We ran a search for surface states (r²SCAN) on Hg2GeO4 (Pnma) (remark: may differ on a face or cut of like energy) and found that its calculated energy depth to which empty surface states extend into the bandgap is 0.00 eV, its calculated energy by which filled surface states extend into the bandgap is 0.03 eV and its calculated energy range of the band gap covered by surface states is 0.03 eV. When Ag2MgSiTe4 (I-42m) is calculated with a search for surface states (r²SCAN+rVV10), the calculated energy depth to which empty surface states extend into the bandgap is 0.00 eV, the calculated energy by which filled surface states extend into the bandgap is 0.00 eV and the calculated energy range of the band gap covered by surface states is 0.00 eV. We ran a search for surface states (r²SCAN) on TlAgS (Pnma) (remark: a narrow gap among heavy atoms, without spin-orbit coupling) and found that its calculated energy depth to which empty surface states extend into the bandgap is 0.00 eV, its calculated energy by which filled surface states extend into the bandgap is 0.00 eV and its calculated energy range of the band gap covered by surface states is 0.00 eV. We ran a search for surface states (r²SCAN) on Cu₂CdGeSe₂S₂ (C2) and found that its calculated energy depth to which empty surface states extend into the bandgap is 0.00 eV, its calculated energy by which filled surface states extend into the bandgap is 0.00 eV and its calculated energy range of the band gap covered by surface states is 0.00 eV. When BaZnAsF (P4/nmm) is calculated with a search for surface states (r²SCAN), the calculated energy depth to which empty surface states extend into the bandgap is 0.00 eV, the calculated energy by which filled surface states extend into the bandgap is 0.10 eV and the calculated energy range of the band gap covered by surface states is 0.10 eV. When AgCd₂GaSe₄ (Cm) is calculated with a search for surface states (r²SCAN+rVV10), the calculated energy depth to which empty surface states extend into the bandgap is 0.00 eV, the calculated energy by which filled surface states extend into the bandgap is 0.00 eV and the calculated energy range of the band gap covered by surface states is 0.00 eV. When Ag₂CdGeS₄ (Pc) is calculated with a search for surface states (r²SCAN), the calculated energy depth to which empty surface states extend into the bandgap is 0.00 eV, the calculated energy by which filled surface states extend into the bandgap is 0.10 eV and the calculated energy range of the band gap covered by surface states is 0.10 eV. We ran a search for surface states (r²SCAN) on CaTi₂O₅ (Pmmn) (remark: may differ on a face or cut of like energy) and found that its calculated energy depth to which empty surface states extend into the bandgap is 0.00 eV, its calculated energy by which filled surface states extend into the bandgap is 0.40 eV and its calculated energy range of the band gap covered by surface states is 0.40 eV.